crystal; symmetry; system; theory; mean electron mass [electron masses]
ScAgCr2O8; I-4m2; at 4 GPa; HSE06; 1.22